crystal; space group; case; functional; remark; result; observed
orthorhombic C5Mo2Si3; Imm2; -; PET-MAD-S 1.6 (machine-learned potential); -; energy of formation 0.2 eV per atom; -
Hg2Zn3S4Se; R3m; (11-20) surface, 5.9 Å film; PBEsol; -; electron affinity 4.2 eV; -
monoclinic AlAs5Ga7PSb2; Pm; -; PBEsol; -; "density 5.082 g/cm³; mean distance to the nearest neighbour 2.448 Å; lattice constant a 7.046 Å; lattice constant b 4.067 Å; lattice constant c 13.48 Å; β of the conventional cell 100.0 °"; -
SnGe; P-3m1; -; PBE; -; "density of states within about 0.2 eV of the Fermi level 0.231 states/eV per atom; mean Fermi velocity 4.378 10⁵ m/s"; -
CoNi2Cu; Pmm2; (110) surface, 6.0 Å film; WC; -; "density of states within about 0.2 eV of the Fermi level 1.246 states/eV per atom; spin polarisation near the Fermi level -73.11 %; largest spin moment on one atom 1.773 μB"; -
orthorhombic FeMnNi(110) surface; Pmmm; film thickness 6.0 Å; PBEsol; doubtful; net moment 0.8 μB per atom; -
chalcopyrite CdP2Sn; -; -; r2SCAN+D3(BJ); -; "hole mass (harmonic mean over directions) 0.157 m_e; shear modulus (Hill average) 31.62 GPa; Young's modulus (Hill average) 82.08 GPa; elastic constant C11 94.99 GPa; elastic constant C12 53.54 GPa; elastic constant C13 54.77 GPa"; -
2H-NbS2; P63/mmc; -; LDA (VWN); -; density of states within about 0.2 eV of the Fermi level 0.869 states/eV per atom; -
α-quartz O2Si(0001) surface; P3_221; film thickness 5.5 Å; PBEsol; -; surface energy 2.3 J/m²; O2Si (quartz, P3121): mean surface energy = 0.78 J/m² (powder)
tetragonal LaP2Ru2(101) surface; I4/mmm; film thickness 7.5 Å; PBEsol; -; work function 4.7 eV; -
NiSi; -; (001) film, about 8 Å thick, with Pd for the outermost Ni; PBEsol; -; density of states within about 0.2 eV of the Fermi level 0.412 states/eV per atom; -
rhombohedral H6Na2O6Sn; R-3; 2D slab, 2L; LDA; -; ionization potential 6.0 eV; -